α-aluminum(III) oxide, F dopant on an O site neighboring a Ga dopant on an Al site, charge -1
functional: DFT (r2SCAN)
remark: such values missed their lab check, which had only other elements
initial-state Al 2p BE shift vs. pristine bulk (one atom, 2.2 Å from defect center): -0.04 eV
initial-state Al 2p BE shift vs. pristine bulk (one atom, 2.3 Å from defect center): -0.01 eV
initial-state Al 2p BE shift vs. pristine bulk (one atom, 2.5 Å from defect center): 0.11 eV
initial-state Al 2p BE shift vs. pristine bulk (one atom, 3.4 Å from defect center): -0.76 eV
initial-state Al 2p BE shift vs. pristine bulk (one atom, 3.7 Å from defect center): -0.14 eV

aluminium nitride, Al-on-N antisite defect, charge +2
functional: DFT (r2SCAN)
remark: such values missed their lab check, which had only other elements
initial-state ΔE<sub>B</sub>(Al 2p), defective minus perfect crystal, for a single atom 3.4 Å from the defect centre (lower signed value of 2 site types there): 0.84 eV
Al 2p BE(defective) − BE(pristine), initial state only, single atom, higher-valued of 2 kinds of site at 3.4 Å from the defect centre: 1.12 eV
initial-state ΔE<sub>B</sub>(Al 2p), defective minus perfect crystal, for a single atom 4.4 Å from the defect centre (lower signed value of 2 site types there): 1.28 eV
Al 2p BE(defective) − BE(pristine), initial state only, single atom, higher-valued of 2 kinds of site at 4.4 Å from the defect centre: 1.55 eV